Simulation summary

compound, symmetry, method, volume [Å³ per atom]
RhAg2Cu2Al5, Cm, DFT (PBEsol), 15.2
ScInS2, P-3m1, DFT (PBEsol), 21.9
Sr2WTiO6, C2/m, DFT-LDA, 11.9
ScMnPb, Pnma, DFT (PBEsol), 20.2